{"compound": "SnAu intermetallic", "system": "(110) thin film, thickness ≈ 15 Å", "method": "GGA-PBEsol", "density of states within about 0.2 eV of the Fermi level [states/eV per atom]": 0.444}
{"compound": "Fe4Co3Pd intermetallic", "space_group": "#139", "method": "HISS", "density of states within about 0.2 eV of the Fermi level [states/eV per atom]": 0.195, "spin polarisation near the Fermi level [%]": 1.50, "largest spin moment on one atom [μB]": 3.422}
{"compound": "Hf2CSe", "space_group": "#160", "system": "(11-20) surface, 8.4-Å-thick slab", "method": "HSE03", "density of states within about 0.2 eV of the Fermi level [states/eV per atom]": 0.237}
{"compound": "Y2ZrZn3 intermetallic", "space_group": "#164", "system": "(10-10) surface, 4.2-Å-thick slab", "method": "r²SCAN", "density of states within about 0.2 eV of the Fermi level [states/eV per atom]": 1.127}